Simulation summary

DFT-LDA run on Fe11Si5 (Pm-3m) finished: density of states within about 0.4 eV of the Fermi level = 0.851 states/eV per atom, spin polarisation near the Fermi level = 28.62 %, largest spin moment on one atom = 2.376 μB
r²SCAN run on K4Au7Ge2 (R-3m) finished: density of states within about 0.4 eV of the Fermi level = 0.232 states/eV per atom
r²SCAN run on MgPdGa (I4mm), (100) surface, 8.1 Å film finished: calculated band gap = 0.00 eV
HSE run on CsHgAlF6 (P312), neutral Cs interstitial, 27-atom cell finished: calculated widest gap near the Fermi level = 2.991 eV, calculated gap between filled and empty levels = 1.502 eV, net spin moment of the cell = 1 μB, largest spin moment on one atom = 0.382 μB
GAM run on Pb2AlTaO6 (R-3), Si-for-Al substitution, 1 in every 4 substituted (remark: doubtful: the moment doesn't fit the electron count, so bands are partly filled on this k-mesh) finished: calculated widest gap near the Fermi level = 2.834 eV, calculated gap between filled and empty levels = 0.000 eV
GGA-PBEsol run on YBiC3N6 (R3c) finished: volume = 16.8 Å³ per atom
HSE run on fluorite-type PtAl2 (Fm-3m), (311) surface, 10.7 Å film (remark: doubtful: it includes the strain energy of another functional's geometry) finished: surface energy = 1.82 J/m²
HSE run on Cu2NbVO6 (R3) finished: formation energy = -1.89 eV per atom
GGA-PBEsol run on Li2CaI4 (C2/m) finished: volume = 35.2 Å³ per atom
GGA-PBEsol run on Mg2LaPt2 (P2/m), Ca-for-Mg substitution, 1 in every 12 substituted finished: density of states within about 0.4 eV of the Fermi level = 0.560 states/eV per atom
GGA-PBEsol run on RhPd2In6 (P-3m1) finished: volume = 21.2 Å³ per atom
r²SCAN run on TaWMo14 (P4/mmm), neutral Mo vacancy (site 1 of 5), 32-atom cell finished: density of states within about 0.4 eV of the Fermi level = 0.571 states/eV per atom